Crystal & Symmetry & Case & Functional & Bulk modulus [GPa] \\
\hline
Al2Ni5Co & No. 139 & - & EAM (force field) & 116 \\
Ni4Co & No. 139 & - & SevenNet-l3i5 (machine-learned potential) & 220 \\
V4C2InSn & No. 187 & - & DFT (PBEsol) & 170 \\
Ni8Pt4Co & No. 12 & - & EAM (force field) & 205 \\
Ni3RuV3Si5 & No. 160 & - & MACE-MPA-0 (machine-learned potential) & 126 \\
GaNiRuLi & No. 216 & - & DFT (PBEsol) & 160 \\
Ba3W2O9 & R-3m & - & PET-OMat-S (machine-learned potential) & 94 \\
C22H12Te4 & P-1 & - & rVV10 & 13 \\
Ta3Zr & No. 225 & using the TiTa3 cell parameters & BEEF-vdW & 210 \\
InZnCsCl6 & No. 149 & - & DFT (PBEsol) & 19 \\
Ni3CoFe4 & No. 123 & - & EAM (force field) & 140 \\
AlLiNiSc & No. 216 & - & DFT (PBEsol) & 94 \\
Co7Zr & No. 187 & using the TiCo7 cell parameters & r2SCAN meta-GGA & 244 \\
Li2Ca2STeF2 & No. 99 & - & rev-vdW-DF2 & 51 \\
Ni2Mn & No. 11 & - & SevenNet-0 (machine-learned potential) & 166 \\
SnHf3Ba4O12 & No. 123 & - & SevenNet-l3i5 (machine-learned potential) & 153 \\
GeCO4 & I-4 & - & vdW-DF-cx & 67 \\
Zn3CoMg2 & No. 166 & - & HSE06 hybrid DFT & 88 \\
ZnSn2O2Cl2 & No. 12 & - & SevenNet-l3i5 (machine-learned potential) & 20 \\
Sn3Mg3Se2Te4 & No. 12 & - & PET-MAD-S 1.6 (machine-learned potential) & 38 \\
ZrSn2S2Se4 & Cm & - & PET-OMat-S+D3(BJ) (machine-learned potential) & 33 \\
LiK2Rb3Sb2 & No. 166 & - & DFT (PBEsol) & 13 \\
NiBaSe2O8 & No. 148 & - & SevenNet-0 (machine-learned potential) & 47 \\
PbSrH6 & No. 148 & - & r2SCAN meta-GGA & 31 \\
FePt2Co2 & No. 44 & - & EAM (force field) & 198 \\
SnMnAgTlCl6 & No. 146 & - & MACE-MPA-0 (machine-learned potential) & 30 \\
BiNaRb2 & No. 194 & - & HSE06 hybrid DFT & 12 \\
Co9Zr2Hf & No. 166 & - & MACE-MPA-0 (machine-learned potential) & 178 \\
TaNbGe & No. 139 & - & PET-OMat-S (machine-learned potential) & 167 \\
GaNbHf2 & No. 63 & - & DFT (PBEsol) & 133 \\
SrGeS3 & No. 221 & - & DFT-LDA & 74 \\
SrCrSi4O10 & P4/ncc & - & HSE06 hybrid DFT & 95 \\